Calculated properties

HfNiCuIn in F-43m by HISS+SOC (remark: without LO-TO splitting) → top zone-centre optical mode 184 1/cm
HfNb2N in P4/nmm by GGA-PBEsol (remark: without LO-TO splitting) → top zone-centre optical mode 556 1/cm
Mg5S3SeTe in Imm2, at 1 GPa by GGA-PBEsol (remark: without LO-TO splitting) → top zone-centre optical mode 377 1/cm
Hf3NbC2N2 in Pmm2 by GGA-PBEsol (remark: without LO-TO splitting) → top zone-centre optical mode 655 1/cm